{"compound": "Ni(111) bearing 4.8 terrace Br per nm²", "system": "etch step *NiBr + *Br → NiBr2(g) (the Ni is an adatom, and takes Br from the terrace), 0.83 nm² cell", "method": "RPBE//r2SCAN+rVV10", "remark": "not checked against measurements; another form of the site takes a further ligand with no barrier; the open-shell product is less sure", "overall energy barrier, desorption included (largest energy rise from any state to any later state) [eV]": 1.45}
{"compound": "monoclinic zirconium dioxide", "space_group": "P21/c", "system": "Ta_Zr-La_Zr complex, in its lowest form at each charge", "method": "DD-r2SCAN", "remark": "the supercell may bias an open shell's anisotropy; not checked against measurements", "strain derivative of the defect formation energy, dE_f/dε, for biaxial tension in the (001) plane, q = -1, EF at the VBM [meV/%]": -229, "dE_f/dε (uniaxial stress ∥ [100], tensile ε > 0, q = -1, EF = E_VBM) [meV/%]": -103}
{"compound": "bixbyite indium(III) oxide", "space_group": "Ia-3", "system": "Zn_In-Si_In complex, charge +1, spin 1/2, on the In site with 6 O at a mean 2.19 Å and the In site with 6 O at a mean 2.19 Å, about C1 symmetry", "method": "hybrid DFT (HSE06)", "remark": "a lower, rearranged state exists", "N↑ − N↓ summed over all In atoms [electrons]": -0.02, "N↑ − N↓ summed over all O atoms [electrons]": 1.03, "N↑ − N↓ summed over all Si atoms [electrons]": -0.01, "N↑ − N↓ summed over all Zn atoms [electrons]": 0.00}
{"compound": "zinc blende ZnSe", "system": "V_Se-In_Zn complex, in its lowest form at each charge", "method": "DFT (r2SCAN)", "remark": "not checked against measurements", "ΔV_rel (q = +1, EF = EV) [Å^3]": 5.8, "relaxation volume (charge state +1, electron reservoir at the CBM) [Å^3]": 16.3, "strain derivative of the defect formation energy, dE_f/dε, for biaxial tension in the (001) plane, q = +1, EF at the VBM [meV/%]": -19, "rate of change of the formation energy with uniaxial-stress tensile strain along [110], q = +1, Fermi energy at the valence band edge, lowest value over orientations [meV/%]": -19, "max. dE_f/dε over orientations (uniaxial stress ∥ [110], tensile ε > 0, q = +1, EF = E_VBM) [meV/%]": -1}
{"compound": "amorphous Ga-Zn mixed oxide with a molar Ga-to-Zn ratio of 1:2", "system": "O atom (bonded to 1 Ga and 2 Zn; to 1 Ga and 3 Zn without the defect; 2.65 Å from the defect) at an O vacancy (charge 0; the missing O was bonded to 3 Ga; nearest metals Ga at 1.4 Å, Ga at 1.7 Å, Ga at 2.4 Å, Zn at 3.4 Å and Zn at 3.7 Å)", "method": "LAK on r2SCAN geometries", "remark": "such values missed their lab check; a learned potential made the glass; includes a lasting rearrangement of the glass", "¹⁷O quadrupolar coupling constant C_Q [MHz]": 5.32}
{"compound": "reaction Mo(C6H6)2* → Mo(cyclo[CCHCHCHCHCH])(C6H6)* + H* on Si-terminated tetragonal MoSi2(112) precovered with 19.4 Mo per nm²", "system": "1.65 nm² cell", "method": "RPBE//rev-vdW-DF2", "remark": "the surface itself rearranges; an adsorbed state may be short-lived; the barrier may be far too high, as the path may not begin at the reactant's lowest pose", "activation energy from the adsorbed reactant [eV]": 1.61}
{"compound": "a-InGaZnO (In:Ga:Zn = 1:1:4)", "system": "O atom (neighbours Ga at 1.90 Å (which has 4 O), Zn at 2.03 Å (4 O), Zn at 2.14 Å (4 O), In at 2.17 Å (4 O)), defect-free, quenched sample 6, 1 eV broadening, energy scale calibrated to ZnO's measured peak", "method": "r2SCAN with half a core hole", "remark": "such values missed their lab check; a learned potential made the glass", "O K-edge absorption onset at a cross section of 0.25 Mb [eV]": 531.76, "absorption-weighted mean photon energy ⟨E⟩ at the O K edge from 528 to 548 eV [eV]": 538.69, "location of the 1st of 4 maxima in the O K-edge absorption cross-section [eV]": 535.2, "O K-edge absorption peak energy (2nd of 4 peaks) [eV]": 537.5, "position of the 3rd of 4 oxygen K-edge X-ray absorption peaks [eV]": 541.9, "oxygen K-edge absorption peak energy (4th of 4 peaks) [eV]": 544.0}
{"compound": "NH3-assisted hydrolysis of the Si–O bond in Si(OH)3-OH in water", "system": "3 further explicit waters, etchant at 1 mol/L, associative path", "method": "r2SCAN-D4/SMD//B3LYP-D4", "remark": "this method missed its lab check", "largest free energy barrier at 25 °C measured from the reactants or any preceding minimum [kJ/mol]": 58.0, "log10(k_Eyring/s⁻¹) per bond at 25 °C with 1 mol/L etchant": 2.6}
{"compound": "Ti(0001) with 0.8 I per nm² on its terrace", "system": "etch step *Ti + *I → TiI(g) (the Ti is an adatom, and takes I from the terrace), 1.19 nm² cell", "method": "r2SCAN+rVV10", "remark": "r2SCAN+rVV10's magnetism here may be an artefact; the open-shell product is less sure", "ZPE(separated products) − ZPE(reactants) [eV]": -0.02}
{"compound": "Si(111) (top Si atoms each bonded to one OH) after replacing 5.2 OH/nm² with Cl", "system": "1.15 nm² cell", "method": "RPBE//r2SCAN+rVV10", "remark": "r2SCAN+rVV10 missed its lab check on level shifts", "vacuum level offset between the modified and unmodified surfaces (modified minus unmodified), referenced to the bulk-like region of the slab [eV]": 1.05}
{"compound": "amorphous Ga-Zn mixed oxide with a molar Ga-to-Zn ratio of 1:5", "system": "Zn atom (bonded to 4 O; 3.54 Å from the defect) at an O vacancy holding two H (charge +2; as one H on metal and a hydroxyl; the missing O was bonded to 4 Zn; nearest metals Zn at 1.9 Å, Zn at 2.0 Å, Zn at 2.4 Å, Zn at 2.7 Å and Zn at 3.5 Å)", "method": "LAK on r2SCAN geometries", "remark": "such values missed their lab check; a learned potential made the glass", "zinc-67 quadrupolar coupling C_Q [MHz]": 7.6}
{"compound": "bare Rh(111)", "system": "ordered monolayer of the alcohol C18H38O (R-OH → RO* + ½ H2, R = octadecyl), 4.02 molecules per nm², 1 per cell", "method": "rev-vdW-DF2", "N_gauche in the tails [per cell]": 0, "average number of molecule–surface bonds [per molecule]": 3, "mean bonding distance between oxygen in the molecule and rhodium in the surface [Å]": 2.14}
{"compound": "elementary step SiH3Cl* → SiH2Cl* + H* on the Ir-precovered (19.1 per nm²) Si-terminated IrSi(011) surface, axes b < a < c", "system": "1.57 nm² cell", "method": "optB88-vdW//rev-vdW-DF2", "remark": "the same calculation in rev-vdW-DF2 missed its lab check on clean surfaces' barriers; it may split as it lands; the saddle is mainly another motion than the bond's breaking", "activation energy from the adsorbed reactant [eV]": 0.14}
{"compound": "initially bare α-quartz SiO2(0001), closed by siloxane bridges, after replacing 0.7 O per nm² by 2 Cl each", "system": "reaction O(surface) + Cl2(g) → 2 Cl(surface) + 1/2 O2(g), 1.44 nm² cell", "method": "RPBE//r2SCAN+rVV10", "remark": "not checked against measurements; a rebuilt layer, which a real surface needn't reach", "coverage-averaged reaction energy, 0 → this coverage [eV]": -0.10}
{"compound": "clean copper (100) surface", "system": "ordered monolayer of the carboxylic acid C13H23F3O2 (R-COOH → RCOO* + ½ H2, R = 12,12,12-trifluorododecyl), 4.51 molecules per nm², 2 per cell", "method": "optB88-vdW on rev-vdW-DF2 geometries", "remark": "this kind of calculation missed its lab check; such changes were mostly too negative; noisy by about 0.05 eV", "ΔWF upon coating [eV]": 0.57}
{"compound": "pristine (010) surface of β-Ga2O3", "system": "ordered monolayer of the phosphonic acid C12H27O3P (R-PO(OH)2 → RPO3H* + H*, R = dodecyl, H* on a surface anion), 2.91 molecules per nm², 2 per cell", "method": "rev-vdW-DF2", "remark": "protons moved, so the layer isn't quite the equation's product; includes a rearrangement of the surface", "N_gauche in the tails [per cell]": 0, "average number of molecule–surface bonds [per molecule]": 2.5, "mean bonding distance between oxygen in the molecule and gallium in the surface [Å]": 1.99}